Calculations on BaMgPtO3 (C2/m, No. 12) with HSE yield a calculated minimum vertical band gap of 2.922 eV.

With vdW-DF-cx, we obtain for ZnCd3SSe2Te (Cm, No. 8) (+3% axial strain in the [010] direction) a calculated minimum vertical band gap of 0.469 eV.